Calculated properties

1. GdSn2(1 3 1) surface (Cmcm): DFT (r2SCAN) (remark: on (131), N next to Gd, H to Gd and Sn) barrier to splitting adsorbed NH3 in r2SCAN 1.12 eV, barrier to splitting gaseous NH3 in r2SCAN 0.03 eV, energy of NH3's fragments side by side in r2SCAN -0.84 eV, transition-state energy for splitting NH3 in r2SCAN 0.034 eV
2. In36OsTe17Se18 (Cm): r²SCAN+rVV10 bulk modulus 28 GPa